r2SCAN gives monoclinic SrC2 (strontium carbide) (C2/m) (remark: doubtful: it includes the strain energy of another functional's geometry) an energy relative to the P-1 (form 1) phase of -3.000 meV atom⁻¹.